r2SCAN+U gives Na₂BaFeV₂O₈ (space group No. 164) (remark: the magnetic order is undecided) a largest atomic moment of 3.45 μB, a magnetisation of 0.24 T and a lead of parallel spins over the best other order of 0.0 meV per magnetic atom. r²SCAN predicts that Ba₂PdTiO₆ (space group No. 225) has a density of 6.80 g/cm³, an energy above competing phases of 43 meV/atom and a cohesive energy of 5.47 eV/atom. r2SCAN+rVV10 predicts that Rb2SmScTe4 (space group R-3m) has an energy of formation of -1.5 eV/atom. r2SCAN+rVV10 predicts that PtTeS (space group No. 194) has an energy of formation of -0.3 eV/atom. r2SCAN+rVV10 predicts that YTi₆Cl₁₆ (space group No. 10) has a volume of 23 Å³/atom. r2SCAN+rVV10 predicts that Pd2As (space group P-62m) has an energy of formation of -0.4 eV/atom. PBE gives Sc₄Rh₃Ge₄ (space group No. 12) a volume of 17 Å³/atom. r2SCAN+U gives Cr₂OF₃ (space group No. 15) a largest atomic moment of 2.98 μB, a magnetisation of 0.50 T and a lead of parallel spins over the best other order of -11 meV per magnetic atom. r2SCAN+U+rVV10 predicts that K₃Fe₄Cl₁₂ (space group No. 1) has a density of 2.82 g/cm³ and an energy above competing phases of 48 meV/atom. r²SCAN gives KIn₃S₄ (space group No. 166) a density of 4.45 g/cm³, an energy above competing phases of 69 meV/atom and a cohesive energy of 3.35 eV/atom. r2SCAN+rVV10 predicts that LiPH₃Cl (space group No. 7) has an energy of formation of -0.7 eV/atom. HSE06 predicts that PbN₂S₂ (space group No. 19) has a theoretical least direct gap of 1.82 eV. PBE predicts that Na2NiCl6 (space group Fm-3m) has a density of 2.49 g/cm³ and a cohesive energy of 2.74 eV/atom. r²SCAN predicts that Rh₃IrAl₄ (space group No. 229) has a net moment of 0.0 μB/atom. r2SCAN+U predicts that CoScAc₂O₆ (space group No. 225) has a net moment of 0.0 μB/atom. r²SCAN predicts that NpCoB₄ (space group No. 55) (no spin) has a density of 10.29 g/cm³, a cohesive energy of 5.96 eV/atom and a states at Fermi level of 1.695 per eV per atom. vdW-DF-cx predicts that ordered Zr₀.₅Ti₀.₅S₃ (space group No. 6) has an exfoliation energy of 22.9 meV/Å². r²SCAN predicts that K₂NiSb₂ (space group No. 65) has a volume of 30 Å³/atom. r²SCAN gives Ca₂MnCoSi₂ (space group No. 129) a largest atomic moment of 3.70 μB, a magnetisation of 0.00 T, a size of the spin polarisation at Fermi level of 0.0 % and a lead of parallel spins over the best other order of -147 meV per magnetic atom. r²SCAN predicts that CsGdO₂ (space group No. 194) has a density of 7.01 g/cm³, an energy above competing phases of -51 meV/atom and a cohesive energy of 5.41 eV/atom. r²SCAN predicts that MnP-type FeP (space group Pnma) has a theoretical band gap of 0.0 eV. r2SCANh gives HfSnO₄ (space group No. 30) a theoretical band gap of 4.7 eV. r²SCAN predicts that HfNiAl (space group No. 190) has a net moment of 0.0 μB/atom. r2SCAN+U gives Hg₂MnF₆ (space group No. 162) a density of 7.16 g/cm³ and an energy above competing phases of 74 meV/atom.